compound & symmetry & case & method & remark & result & lab value \\
\hline
zirconium selenide (ZrSe₂) & - & sheet & GGA-PBE & without LO-TO splitting & highest zone-center phonon frequency 250 cm-1 & - \\
hexagonal close-packed Mg & - & uniaxial [11-20] strain of +2.25% & LAK & doubtful & energy relative to the unstrained cell 0.051 meV/atom & - \\
tetragonal zircon BiVO4 & I41/amd & - & GGA-PBE & - & static dielectric constant 49.0 & BiVO4 (C2/c): static permittivity 68 (ceramic, microwave frequency) \\
Li-Ag-In compound Li₂Ag₃In₃ & Cm & biaxially strained by +1.5% in the (001) plane & GGA-PBE & - & longest distance from In to its first shell of neighbours 3.291 Å; strain normal to the (001) plane -1.202 % & - \\
6H-SiC & P63mc & - & PET-MAD-S 1.6 (machine-learned potential) & - & energy relative to the P3m1 structure -1.74 meV/atom & - \\
Bi2As2SeTe2S3 & - & sheet, on the lattice of Bi2Sb2SeTe2S3 & PBE0@PBE & - & calculated band gap 1.61 eV & - \\
KO₄I & F-43m & - & GGA-PBE & - & lowest optical phonon at the zone centre (negative if imaginary) -109.2 cm⁻¹ & - \\
La-Ga compound LaGa₂ & P6/mmm & fixed YGa₂ cell & GGA-PBEsol & - & density of states within about 0.2 eV of the Fermi level 0.637 states/eV per atom; mean Fermi velocity 4.235 10⁵ m/s; elastic constant C11 235.6 GPa; elastic constant C12 67.91 GPa; elastic constant C13 93.08 GPa; elastic constant C44 89.04 GPa & - \\
barium gallium arsenide (BaGa₂As₂) & P2₁/c & - & PBE+D3(BJ) & - & calculated band gap 1.09 eV & - \\
GeTeO₄ & Cmmm & fixed SnTeO₄ cell & GGA-PBEsol & - & mean distance to the nearest neighbour 2.048 Å; mean distance from the Ge site to its 6 nearest neighbours 2.031 Å & - \\
zirconium tin sulfide (ZrSn₃S₈) & R-3m & biaxially strained by -0.75% in the (0001) plane & r²SCAN & - & volume 23.6 Å³/atom & - \\
Zr2TiVC4 & Pmmm & +3% uniaxial strain along [100], other dimensions held & SevenNet-l3i5 (machine-learned potential) & - & energy relative to the unstrained cell 13.45 meV/atom; uniaxial stress, positive in tension 12.10 GPa & - \\
LaLu₂SbO₆ & R32 & - & r²SCAN & - & calculated smallest direct gap 1.219 eV & - \\
Cu-Ag-In-Sn compound CuAgInSn & P3m1 & biaxially strained by +2% in the (10-10) plane & r²SCAN & - & density of states within about 0.2 eV of the Fermi level 0.363 states/eV per atom; mean Fermi velocity 9.797 10⁵ m/s & - \\
ordered Ba₀.₅Sr₀.₅O & R-3m & [0001]–[11-20] shear strain: +2.25% & DFT-LDA & - & energy relative to the unstrained cell 1.691 meV/atom; shear stress 1.313 GPa & - \\
tetragonal CaC₂ & - & - & GGA-PBEsol & - & calculated smallest direct gap 2.150 eV & - \\
yttrium scandium niobium oxide (YScNb₂O₈) & P2 & biaxially strained by -0.75% in the (001) plane & GGA-PBEsol & - & volume 11.4 Å³/atom & - \\
niobium vanadium selenide (NbVSe₄) & Cmmm & - & MACE-MPA-0 (machine-learned potential) & not the ground state & formation energy -0.61 eV/atom & - \\
indium phosphide (InP) & - & - & GW (G0W0 from PBE) & - & calculated band gap 1.21 eV & band gap 1.34 eV (298 K) \\
strontium iron oxide (Sr₃Fe₂O₅) & Immm & (001) biaxial strain, ε∥ = +1%, ε⊥ = 0 & GGA-PBEsol & doubtful & net magnetic moment 0.50 μB/atom & - \\
SnPbSSe & Pm & ε = -2.25% along [010], all other strain components zero & DFT-LDA & doubtful: the k-points may have missed a band edge, or a crossing of bands & mean electron effective mass 0.11 m_e & - \\
ZrPCl & P3m1 & +0.8% biaxial strain in the (0001) plane & DFT-LDA & - & volume 22.3 Å³/atom & - \\
ZrTaCN & P4/mmm & - & MACE-MPA-0 (machine-learned potential) & - & lowest optical phonon at the zone centre (negative if imaginary) 129.9 cm⁻¹ & - \\
rhombohedral GeSe & R3m & - & PET-OMat-S (machine-learned potential) & - & elastic constant C44 28.47 GPa; Poisson's ratio (Hill average) 0.247; longitudinal speed of sound in a polycrystal 3.482 km/s; transverse speed of sound in a polycrystal 2.019 km/s; elastic Debye temperature 231.5 K & - \\